First-principles data

Calculations on the CH2CHO + O → CH2CO + OH reaction with all species adsorbed on Ru(0001) with harmonic transition-state theory on RPBE//rev-vdW-DF2 yield a log10 of the forward rate constant in s⁻¹ (200 °C, per site at unit coverages) of 0.3, a log10 of the forward rate constant in s⁻¹ (300 °C, per site at unit coverages) of 2.6, a log10 of the forward rate constant in s⁻¹ (400 °C, per site at unit coverages) of 4.2 and a log10 of the backward rate constant in s⁻¹ (300 °C, per site at unit coverages) of 4.8.